DFT results

According to r2SCAN with HSE06 band edges, the Vac_B defect in CaMgB14 (space group Imma) (site multiplicity 8, Wyckoff letter h, frac. coords 0 0.14 0.38) has a (−1/0) CTL below the CBM of 0.42 eV.
According to r2SCAN with HSE06 band edges, the F_O defect in schafarzikite-type zinc antimonite (site multiplicity 8, Wyckoff letter h, frac. coords 0.14 0.4 0) has a (−1/0) CTL below the CBM of 0.27 eV.
According to r2SCAN with HSE06 band edges, Cl on O's site in Mg2GeO4 (space group Pnma) (site 8d at 0.16 0.52 0.27) has a (−1/+1) CTL below the CBM of 0.85 eV.
At the r2SCAN with HSE06 band edges level, the Fe_Cu defect in CaCu2O4 (space group I41/a) shows a (0/+1) CTL below the CBM of 0.56 eV.
At the r2SCAN with HSE06 band edges level, vanadium on the In site in Rh2O3(II)-type indium oxide (remark: further charges may be stable) shows a (+1/+2) CTL below the CBM of 0.57 eV.
At the r2SCAN+rVV10 with HSE06 band edges level, vanadium on the Sb site in kermesite (antimony oxysulfide) (atomic position 2i: 0.04, 0.67, 0.13) (remark: further charges may be stable) shows a (0/+2) CTL below the CBM of 0.70 eV.
At the r2SCAN with HSE06 band edges level, vanadium on the Sb site in AgGeSbO5 (space group C2/c) shows a (−1/0) CTL below the CBM of 0.30 eV.
At the r2SCAN with HSE06 band edges level, the Ta_Mg defect in corundum-type Mg4Ta2O9 (crystallographic site 4d, x/a = 1/3, y/b = 2/3, z/c = 0.31) shows a (−2/−1) CTL below the CBM of 0.14 eV.
According to r2SCAN with HSE06 band edges, the Cl_O defect in TiNb3O6 (space group R-3) (Wyckoff site 18f, x = 0.08, y = 0.24, z = 0.17) has a (0/+1) CTL below the CBM of 0.07 eV.
According to hybrid DFT (HSE06), the W_Te defect in BaW2TeO9 (space group P21) (remark: further charges may be stable) has a (−2/0) CTL below the CBM of 0.53 eV.
At the r2SCAN with HSE06 band edges level, the Fe_Al defect in mullite-type Bi2Al4O9 (4e (0, 0, 0.26)) shows a (−1/0) CTL below the CBM of 0.43 eV.
According to r2SCAN with HSE06 band edges, W on Ta's site in Mg2TaN3 (space group C2/m) (remark: further charges may be stable) has a (0/+1) CTL below the CBM of 0.25 eV.
At the r2SCAN with HSE06 band edges level, the Cu_i defect in moganite (silica) shows a (−1/+1) CTL below the CBM of 1.80 eV.
According to r2SCAN+rVV10 with HSE06 band edges, the Cl_O defect in C16H12K2O6 (space group P21/c) (4e (0.08, 0.66, 0.32)) has a (−1/0) CTL below the CBM of 0.05 eV.
At the r2SCAN with HSE06 band edges level, Zn on Mg's site in MgF2 (space group Pbcn) (remark: further charges may be stable) shows a (−2/0) CTL below the CBM of 0.21 eV.
According to r2SCAN with HSE06 band edges, the F_O defect in potassium triniobate (space group Cmcm) (Wyckoff site 8f, x = 0, y = 0.43, z = 0.56) (remark: further charges may be stable) has a (0/+1) CTL below the CBM of 0.34 eV.
At the hybrid DFT (HSE06) level, Ru on B's site in h-BN (space group P63/mmc) (remark: further charges may be stable) shows a (−3/−2) CTL below the CBM of 0.01 eV.
According to hybrid DFT (HSE06), the F_O defect in Mg2Pt3O8 (space group C2/m) (atomic position 4i: 0.4, 0, 0.63) (remark: further charges may be stable) has a (−1/0) CTL below the CBM of 0.76 eV.
According to r2SCAN+rVV10 with HSE06 band edges, Nb on Th's site in ThNBr (space group P4/nmm) has a (−1/0) CTL below the CBM of 0.25 eV.
At the r2SCAN with HSE06 band edges level, the Ti_i defect in TiSn2O4 (space group P42/mbc) shows a (+3/+4) CTL below the CBM of 0.55 eV.
According to r2SCAN with HSE06 band edges, the Vac_O defect in SrNb4O11 (space group P6322) (atomic position 12i: 0.06, 0.44, 0.65) (remark: further charges may be stable) has a (+1/+2) CTL below the CBM of 0.30 eV.
At the r2SCAN with HSE06 band edges level, Gd on Na's site in Na3BP2 (space group P21/c) (site 4e at 0.24 0.07 0.98) (remark: 4f levels left out) shows a (−1/0) CTL below the CBM of 0.37 eV.
According to r2SCAN with HSE06 band edges, F on O's site in LuNbO4 (space group P2/c) (site 4g at 0.25 0.07 0.59) (remark: further charges may be stable) has a (0/+1) CTL below the CBM of 0.87 eV.
At the r2SCAN with HSE06 band edges level, the Hf_Ca defect in Ca6HfO8 (space group Fm-3m) shows a (−1/0) CTL below the CBM of 0.31 eV.
At the r2SCAN with HSE06 band edges level, a vanadium interstitial in tetragonal scheelite bismuth vanadate (space group I41/a) (remark: further charges may be stable) shows a (0/+1) CTL below the CBM of 0.59 eV.
At the DD-RSH-CAM level, V on Te's site in PbTeO3 (space group P41) (remark: further charges may be stable) shows a (0/+1) CTL below the CBM of 1.76 eV and a (−1/0) CTL below the CBM of 0.79 eV.
According to r2SCAN with HSE06 band edges, the C_O defect in anatase (titanium dioxide) (remark: further charges may be stable) has a (−2/+4) CTL below the CBM of 0.54 eV.
At the DD-RSH-CAM level, interstitial H in BaTi2O5 (space group Pnma) shows a (0/+1) CTL below the CBM of 1.70 eV, a (−1/0) CTL above the VBM of 5.88 eV and a (−1/0) CTL below the CBM of 0.14 eV.
At the r2SCAN with HSE06 band edges level, Cl on O's site in Mg3Nb2O8 (space group Cmce) (site 8f at 0 0.0 0.24) (remark: further charges may be stable) shows a (0/+1) CTL below the CBM of 1.23 eV.
At the hybrid DFT (HSE06) level, the F_S defect in K3VO3S (space group P21/m) shows a (−1/0) CTL below the CBM of 0.43 eV.
At the DD-RSH-CAM level, the P_Si defect in Zn2Si2SbAs3 (space group C2) shows a (−1/0) CTL below the CBM of 0.08 eV.
According to hybrid DFT (HSE06), P on Se's site next to Re on W's site in 2H-WSe2 (space group P63/mmc) (remark: at or just beyond a band edge in HSE06) has a (−1/0) CTL below the CBM of -0.05 eV.